Computed values

Within DFT (PBEsol), K5CsH4F2 [C2/m, monoclinic] (remark: doubtful) is found to have a mh* (harmonic average over directions) of 1.619 m₀.
Within r2SCAN meta-GGA, Sc6SeS5 [C2/m, monoclinic] is found to have an a-axis lattice constant of 6.431 Å, a b of 11.14 Å, a unit cell dimension c of 6.442 Å, a density of 3.884 g/cm3, an average nearest-neighbor distance of 2.573 Å and a β (conventional cell) of 109.5 °.
The (11-20) surface of Ba8Sr6Ir [R-3] (11.4 Å film) was studied in r2SCAN meta-GGA, where its N(E) within ~0.2 eV of EF equals 1.207 states/eV per atom.
The (100) surface of NbZnGa [P4/nmm] (9.2 Å film) was studied in r2SCAN meta-GGA, where its surface formation energy equals 2.08 J/m^2.
Within PET-OMat-S (machine-learned potential), the (11-20) surface plane of AlZnHf4N2 [P-6m2, hexagonal] (8.0 Å thick) is found to have a surface formation energy of 1.80 J/m^2.
The (110) surface plane of AgNbZr2 [P4/mmm, tetragonal] (9.6 Å thick) was studied in DFT (PBEsol) (remark: doubtful), where its N(E) within ~0.2 eV of EF equals 1.234 states/eV per atom.
Within DFT (PBEsol), a Sn atom occupying a Hf lattice site in HfY2N3 [P-3m1, trigonal] (on 1 of 4 sublattice sites) is found to have a ΔE_sub of 5.59 eV.
A Bi atom occupying a Pb lattice site in Pb2K2O3 [I213, cubic] (on 1 of 8 sublattice sites) was studied in SCAN (remark: doubtful: it includes the strain energy of another functional's geometry), where its ΔE_sub equals 1.35 eV.
In3GaTe3Se [Cm] was studied in DFT (PBEsol), where its heat of formation equals -0.30 eV per atom.
PdPtBa2 [P21/m, monoclinic] was studied in r2SCAN meta-GGA, where its a-axis lattice constant equals 6.229 Å, its b equals 4.678 Å, its density equals 7.977 g/cm3, its average nearest-neighbor distance equals 3.055 Å, its β (conventional cell) equals 110.7 ° and its shortest interatomic distance equals 2.852 Å.
Within MS-PBEl, a Bi atom occupying a Sn lattice site in SnSi2Ge3 [P21, monoclinic] (on 1 of 4 sublattice sites) is found to have a computed electronic gap between occupied and empty levels of 0.000 eV.
A neutral O vacancy (site 5 of 5) in Fe2B2O5 [P-1] (36-atom cell, from the pure elements) was studied in r2SCAN meta-GGA (remark: doubtful: it includes the strain energy of another functional's geometry), where its defect formation enthalpy ΔHf equals 5.63 eV.
Nb3TaAs4Se4 [C2, monoclinic] was studied in DFT (PBEsol) (remark: doubtful: the cell and its end members may not have kept one structure), where its ΔE_mix vs. Immm TaAsSe and Immm NbAsSe equals -1.286 meV/atom.
Ba3Ga2Si4 [C2/m] was studied in r2SCAN meta-GGA, where its average volume per atom equals 26.1 Å^3/atom.
Co2Mn [Fd-3m, cubic] was studied in HSE12 (remark: doubtful: the cell isn't fully relaxed), where its N(E) within ~0.4 eV of EF equals 0.344 states/eV per atom, its spin polarisation of the electronic states near the Fermi level equals -44.50 % and its maximum site-projected spin moment equals 4.189 μ_B.
The (001) surface plane of RhIr2 [Immm, orthorhombic] (4.0 Å thick) was studied in HISS, where its computed energy band gap equals 0.00 eV.
Within BEEF-vdW, a neutral Ir vacancy in YIrGe [Pnma] (24-atom cell, from the pure elements) (remark: doubtful: it includes the strain energy of another functional's geometry) is found to have a defect formation enthalpy ΔHf of 2.03 eV.
Within PET-MAD-S 1.6 (machine-learned potential), the (001) surface plane of Pd2SrSb [Pnma, orthorhombic] (9.5 Å thick) is found to have a surface formation energy of 1.00 J/m^2.
Within HSE06 hybrid DFT, Zn4AgSr5 [P4/mmm, tetragonal] (remark: doubtful: it includes the strain energy of another functional's geometry) is found to have a heat of formation of -0.15 eV per atom.
Hf3Te [P1, triclinic] was studied in DFT (PBEsol), where its N(E) within ~0.4 eV of EF equals 0.674 states/eV per atom.
A neutral Cu antisite on the Al site in AlInCu2SSe3 [P1, triclinic] (40-site supercell) was studied in DFT (PBEsol) (remark: doubtful), where its computed maximum gap around the Fermi energy equals 0.299 eV.
Within DFT (PBEsol), the neutral Se vacancy in InTa2Se2S2 [Cm, monoclinic] (35-atom supercell, elemental reference states) is found to have a defect formation enthalpy ΔHf of 3.24 eV.
Within EV93, a sheet of WMoS3Se [Cm] (1 layer) (remark: doubtful) is found to have an electron affinity (EA) of 3.83 eV.
The (311) surface plane of palladium silicide [Fm-3m, cubic] (11.9 Å thick) was studied in vdW-DF3-opt2, where its electron work function equals 4.83 eV. In the lab, Pd2Si (P-62m) shows a work function of 5.1 eV (approximate mid-value of reported values).
Pt3Ni [Pmmm] was studied in PBEsol+SOC, where its N(E) within ~0.2 eV of EF equals 1.778 states/eV per atom, its maximum site-projected spin moment equals 0.512 μ_B and its maximum magnitude of the site-projected orbital moment equals 0.056 μ_B.
The neutral Ni vacancy (site 1 of 4) in Ni8HfMg3 [Cm, monoclinic] (36-site supercell) was studied in r2SCAN meta-GGA, where its mean outward NN displacement Δr around the defect equals -0.067 Å and its maximum host-atom displacement equals 0.086 Å.
Within r2SCAN meta-GGA, the (11-20) surface plane of PbHgSr [P63mc, hexagonal] (7.5 Å thick) is found to have an average nearest-neighbor distance of 3.118 Å, a slab thickness between the outermost nuclei of 5.754 Å and a shortest interatomic distance of 2.972 Å.
Within r2SCAN meta-GGA, a Cd atom occupying a Zn lattice site (6-fold site) in Zn4NiY [P-6m2, hexagonal] (on 1 of 24 sublattice sites) is found to have a N(E) within ~0.4 eV of EF of 0.512 states/eV per atom.
Within DFT (PBEsol), the neutral Co vacancy (4-fold site) in Co12CeB6 [R-3m, rhombohedral] (38-site supercell) is found to have a mean outward NN displacement Δr around the defect of -0.041 Å and a maximum host-atom displacement of 0.055 Å.
A Cd atom occupying a Zn lattice site in Zn3Cu2PtHf3 [P-62m, hexagonal] (doped with 16.7% cadmium) was studied in DFT (PBEsol), where its N(E) within ~0.4 eV of EF equals 0.680 states/eV per atom.
Within r2SCAN meta-GGA, a neutral P antisite on the S site in PdNaPS4 [Fmmm, orthorhombic] (28-site supercell) is found to have a total magnetic moment per cell of 1 μ_B and a maximum site-projected spin moment of 0.289 μ_B.
The (010) surface of Pd2NiTe6 [C2/m] (8.0 Å film) was studied in DFT (PBEsol), where its computed energy band gap equals 0.00 eV.